DFT results

Calculations on Ti3Mo2Ir (Cmmm, #65) with r2SCAN meta-GGA yield an elastic constant (C11) of 271 GPa, an elastic constant (C12) of 180 GPa, an elastic constant (C13) of 155 GPa, an elastic constant (C22) of 291 GPa, an elastic constant (C23) of 150 GPa and an elastic constant (C33) of 313 GPa.